Computed values

SiH4 adsorbed at the bare (10-10) face of β-Si3N4, coverage 0.76 per nm², reacted: split into SiH3 (on N) and H (on Si), 1 Si-H bond opened by RPBE-D3//r2SCAN+rVV10 (remark: not checked against measurements; other products may be lower) => adsorption energy with surface reaction, referenced to the gas-phase molecule (exothermic negative) -3.32 eV